DFT results

* GaRhV6 (space group Pm-3): GGA-PBEsol formation energy per atom -0.29 eV atom⁻¹
* InGa4As3Bi2 (space group R3m): MACE-MPA-0 (machine-learned potential) formation energy per atom -0.14 eV atom⁻¹
* AlGa3N3Sb (space group Pm): PET-MAD-S 1.6 (machine-learned potential) formation energy per atom -0.42 eV atom⁻¹
* MgZnInAl2 (space group I4mm): PET-OMAD-S (machine-learned potential) formation energy per atom 0.03 eV atom⁻¹
* CuPdPtV (space group F-43m): HSE (remark: doubtful: it includes the strain energy of another functional's geometry) formation energy per atom -0.29 eV atom⁻¹
* CoGeZn2 (space group P6_3/mmc): MACE-MPA-0 (machine-learned potential) formation energy per atom -0.12 eV atom⁻¹
* HgS7Sn3Zn3 (space group R3m): PET-OMat-S (machine-learned potential) formation energy per atom -0.42 eV atom⁻¹
* Ag2Sc3 (space group I4/mmm): r²SCAN formation energy per atom -0.15 eV atom⁻¹
* InPTeZn (space group R3m): MACE-MPA-0+D3(BJ) (machine-learned potential) formation energy per atom -0.28 eV atom⁻¹
* Cd2Hg5S4Se3 (space group R3m): GGA-PBEsol formation energy per atom -0.29 eV atom⁻¹
* GeO4W (space group P-42_1m): GGA-PBEsol formation energy per atom -1.77 eV atom⁻¹
* VPt4S6Se4 (space group P3m1): OFR2 (remark: doubtful: it includes the strain energy of another functional's geometry) formation energy per atom -0.52 eV atom⁻¹